triclinic AlIn3Ga6P10 (P1, #1) / GFN1-xTB (tight binding) / alloy formation enthalpy from the Imm2 parent compounds In2Ga3P5 and Al2Ga3P5 -36.48 meV atom⁻¹